Computed values

[SevenNet-0 (machine-learned potential)] InGa3As4 in Amm2, #38, +4.5% biaxial strain in the (001) plane: mean atomic volume = 26 Å³/atom